First-principles data

- *SiClN(C(CH3)(NCH3))(CH3) dissociation to *SiN(C(CH3)(NCH3))(CH3) + *Cl on the Si termination of RhSi(011) (MnP-type cell with b < a < c): harmonic transition-state theory on r²SCAN+rVV10//rev-vdW-DF2 (remark: the same calculation in rev-vdW-DF2 missed its lab check on barriers; the saddle has no imaginary mode on a rigid slab) log10 of the forward rate constant in s⁻¹ at 200 °C 8.9, log10 of the forward rate constant in s⁻¹ at 300 °C 9.5, log10 of the forward rate constant in s⁻¹ at 400 °C 9.9, common logarithm of the rate constant of the back reaction in s⁻¹ per site, at 300 °C and unit coverages 9.0
- polar orthorhombic HfO2 (space group 29) with cation-site Al at 6.25% and compensating O vacancies on 1.56% of the O sublattice, epitaxially strained to the (001) plane of the polar phase at -2% biaxial strain, in its own lowest-energy orientation, single Hf30Al2O63 SQS: LDA (remark: not checked against measurements) energy relative to the polar orthorhombic Pca2_1 film -20.7 meV per formula unit
- a-Ga-Zn-O (cation ratio Ga:Zn = 2:1), O atom (bonded to 2 Ga and 1 Zn; 3.91 Å from the defect) at interstitial H (charge +1; as a hydroxyl; nearest metals Ga at 2.4 Å, Ga at 2.5 Å, Zn at 2.8 Å, Zn at 2.9 Å and Zn at 3.3 Å): r2SCAN (remark: such values missed their lab check; a learned potential made the glass; includes a lasting rearrangement of the glass) NQCC C_Q for ¹⁷O 5.80 MHz, quadrupolar asymmetry parameter ηQ 0.08
- first transition state in the aqueous cleavage of the Si-H bond of SiH(SiH3)2-H (a cluster model of silicon) by OH⁻ with N(CH3)4⁺, 3 further explicit waters, etchant at 1 mol/L, its parts already together, associative path; at this point: Si-O forms: ωB97M-V/SMD//B3LYP-D4 WBI of the Si–H bond to the leaving group 0.82, central Si atomic charge (IAO) 0.30 e, partial charge on the leaving hydrogen from intrinsic atomic orbital analysis -0.25 e, Si-O Wiberg bond order (forming bond) 0.20
- amorphous-state ZrF4, reaction Zr* + F* + Al(CH3)3(g) → Zr(CH3)* + AlF(CH3)2(g) at a top Zr atom (originally bonded to 6 F), surface unit cell of 1.39 nm²: rev-vdW-DF2//r²SCAN+rVV10 (remark: not checked against measurements; one site of one small amorphous model) reaction energy of the ligand uptake step 0.34 eV
- decomposition of adsorbed Al(CH3CH(CH2)CH3)(Me-amd) to adsorbed Al(Me-amd) and adsorbed CH3CH(CH2)CH3 on the Al/Rh-terminated (110) surface of RhAl, Me-amd: N,N'-dimethylacetamidinate: optB88-vdW//rev-vdW-DF2 (remark: this method puts whole depositions too far uphill) ΔE_rxn (species adsorbed separately) 0.27 eV
- the gas-phase reaction Ni(hfac)2 → Ni(hfac) + hfac, hfac: hexafluoroacetylacetonato: PBE0-D3(BJ) (remark: not checked against measurements; a ground state's spin is unsure) bond dissociation enthalpy at 298 K 375.9 kJ mol⁻¹, entropy of reaction, ΔS_rxn (T = 298 K, P = 1 bar) 207 J/(mol K)
- neutral N atom interacting with a neutral Mg atom in vacuum, lowest electronic state found, positive when Mg carries the partial positive charge: scalar-relativistic r²SCAN dipole moment at a separation of 1.3 Å 5.43 D, dipole moment at a separation of 1.4 Å 2.76 D, dipole moment at a separation of 1.5 Å 3.22 D, dipole moment at a separation of 1.6 Å 3.59 D, dipole moment at a separation of 1.8 Å 4.11 D, dipole moment at a separation of 2 Å 2.26 D
- reaction MoH2(Cp)* → MoH(Cp)* + H* on Mo/N-terminated β-Mo2N(001): harmonic transition-state theory on RPBE//rev-vdW-DF2 log10 of the forward rate constant in s⁻¹ at 200 °C 8.5, log10 of the forward rate constant in s⁻¹ at 300 °C 9.3, log10 of the forward rate constant in s⁻¹ at 400 °C 9.9, common logarithm of the rate constant of the back reaction in s⁻¹ per site, at 300 °C and unit coverages 11.3
- aqueous-phase oxidation of InCl2(H2O)-AsH2 (a model cluster for InAs) with Br2 at the In-As bond, 3 additional explicit water molecules, 1 M etchant, single-step oxidation: PBE0-D3(BJ)/SMD//B3LYP-D4 (remark: this method missed its lab check; no saddle was found, so a constrained structure stands in for it; in ωB97M-V/SMD it lies below a neighboring minimum, so is no barrier from that side; includes the metal's uptake of water; the metal may hold too few waters) ΔGTS vs. isolated reactants (In–Br + As–Br formation, In–As + Br–Br scission, T = 25 °C) 8.8 kJ mol⁻¹
- c-Si, Te–vacancy pair, spin state with total moment 1 μB for defect charge +1 and 2 μB for defect charge 0: HISS (remark: the spin is unsure) mass-weighted atomic displacement between the relaxed +1 and 0 charge states 3.80 amu^½ Å, maximum ionic displacement between the +1 and 0 charge states 0.31 Å
- α-cristobalite SiO2(101) with 4.9 F atoms per nm², ligand transfer F* + SiCl2(CH3)2 → Cl* + SiFCl(CH3)2, which hands Cl to a top Si atom (originally bonded to 3 O and 1 F), surface unit cell of 1.63 nm²: transition-state theory on RPBE//r²SCAN+rVV10 (remark: r2SCAN+rVV10 missed its lab check on barriers) log10 of the reaction rate per free site (s⁻¹) from the gas at 1 Torr and 150 °C -27.9, log10 of the reaction rate per free site (s⁻¹) from the gas at 1 Torr and 250 °C -22.4, log10 of the reaction rate per free site (s⁻¹) from the gas at 1 Torr and 350 °C -18.7
- hafnon (HfSiO4), N-on-O substitution, charge +2, spin 1/2, about C1 symmetry, nucleus: Hf with 7 O at 2.01 to 2.46 Å and 1 N at 2.19 Å, 2.19 Å from the atom with the most spin: PBEsol on HSE06 geometries (remark: a lower, rearranged state exists) integrated spin magnetization in the atom's Voronoi volume -0.006 electrons
- the third intermediate in the aqueous cleavage of the Si-N bond of Si(NH2)(OH)2-NH2 (a cluster model of silicon nitride) by F⁻, 3 further explicit waters, etchant at 1 mol/L, associative path; at this point: adduct: B3LYP-D4/C-PCM Si(central)–N(leaving) bond length 2.066 Å, silicon–fluorine distance in the new bond 1.738 Å, bond angle between the newly attached and departing groups 172 degrees
- amorphous Al8Mo3, melt-quenched, atoms at rest: PBEsol + Kubo-Greenwood (remark: the same calculation in r2SCAN missed its lab check on glasses; a learned potential made the glass) ρ_res 274 μΩ-cm
- polar orthorhombic (Pca21) HfO2 with Zr on 75% of the cation sites, with the dopants filling adjacent cation planes in turn, normal to the polar phase's b axis, stress-free, Zr24Hf8O64 cell, uniform polarization reversal through the tetragonal structure: r2SCAN (remark: not checked against measurements) ferroelectric switching barrier 50.8 meV per formula unit, relative energy of the reversed state (initial state = 0, dopants not redistributed) -0.1 meV per formula unit, half of the polarisation reversal 2P_s along the c-axis 51.9 μC cm⁻²
- HCOOH(ad) → COOH(ad) + H(ad) on EtCp/Ru(0001) (EtCp precoverage 1.9 × 10¹⁴ cm⁻²), 1.59 nm² surface supercell: harmonic transition-state theory on RPBE//rev-vdW-DF2 (remark: any barrier to entering the layer is left out) common logarithm of the reaction probability per surface collision from the gas phase at 300 °C, layer blocking not included -11.8
- clean TiN(100) surface, C atom (bonded to 3 H and Si; one of 3 alike) of intact adsorbed SiHMe3, θ = 0.86 nm⁻²: PBEsol ΔSCF on r²SCAN+rVV10 geometries (remark: its lab check passed, but had no case like this; the hole is probably overscreened in this small cell) EB(C 1s) (EF = 0, calibrated to one experimental line) 285.56 eV
- α-Al2O3, Ge-on-Al substitution paired with the Al vacancy, charge state -1, total spin 1/2, approximate point group C1: HSE06 N↑ − N↓ summed over all Al atoms -0.02 electrons, N↑ − N↓ summed over all Ge atoms 0.00 electrons, N↑ − N↓ summed over all O atoms 1.02 electrons
- a-In-Zn-O (cation ratio In:Zn = 1:1), O atom (bonded to 2 In and 1 Zn; 3.28 Å from the defect) at interstitial H (charge -1; as a hydroxyl; nearest metals Zn at 2.4 Å, Zn at 2.6 Å, Zn at 2.7 Å, Zn at 2.7 Å and Zn at 2.9 Å): HSE06 on r²SCAN geometries (remark: such values missed their lab check; a learned potential made the glass; it may ionize in a larger cell; metals trap two of the electrons, and in HSE06 such forms are almost never as stable as charge +1; includes a lasting rearrangement of the glass) NQCC C_Q for ¹⁷O 4.27 MHz
- unsupported (101) slab of rutile SnO2 (space group P42/mnm) containing 6 cation layers, HCl coverage of 1 per 27 Å² on each side: one-shot HSE06 on r²SCAN+rVV10 orbitals and geometries (remark: not checked against measurements; sensitive to the arrangement of H; the k-mesh can miss a band edge) ionization energy averaged over both surfaces 9.04 eV
- amorphous In-Ga-Zn oxide (In:Ga:Zn = 2:1:2), In atom (bonded to 6 O; to 5 O without the defect; 2.75 Å from the defect) at interstitial H (charge -1; as a hydroxyl; nearest metals Zn at 2.3 Å, Zn at 2.4 Å, In at 2.5 Å, In at 2.7 Å and In at 3.3 Å): r2SCAN (remark: not checked against measurements; a learned potential made the glass; metals trap two of the electrons, and in HSE06 such forms are almost never as stable as charge +1; includes a lasting rearrangement of the glass; without the cell's charged background, about 0.2 eV higher per unit of positive charge; with the core hole its sign may differ) initial-state In 1s core-level shift (CLS) from the mean In binding energy in the defect-free film 0.10 eV, initial-state In 1s core-level binding energy shift relative to the same atom in the defect-free structure -0.25 eV
- the reaction Al(CH3CH(CH2)CH3)Br* → Al(CH3CH(CH2)CH3)* + Br* on Al-terminated Al3Ta(110): r²SCAN+rVV10//rev-vdW-DF2 (remark: this method puts whole depositions too far uphill) ΔE_rxn (species adsorbed separately) 0.44 eV
- β1-Cu3Al [Fm-3m]: r2SCAN (remark: the lattice has imaginary phonons at 295 K in one or more functionals) lattice parameter along the a axis 5.7813 Å; vs measured: a = 5.832 Å (Fe3Al type (D0_3))